First-principles data

| Formula | System | Method | Remark | Result |
|---|---|---|---|---|
| beta-Si3N4 | Si-site Ir (Ir_Si), spin state with total moment 0 μB for defect charge -3 and 1 μB for defect charge -4 | DFT (r2SCAN) | an unsure charge correction | total mass-weighted distortion ΔQ (-3/-4) 3.80 amu^½ Å; largest shift in atomic position between the relaxed -3 and -4 charge states 0.23 Å |
| monoclinic HfO2 | Hf-site Mn (Mn_Hf), spin state with total moment 3 μB for defect charge 0 and 4 μB for defect charge -1 | DFT (r2SCAN) | - | total mass-weighted distortion ΔQ (0/-1) 2.41 amu^½ Å; largest shift in atomic position between the relaxed 0 and -1 charge states 0.22 Å |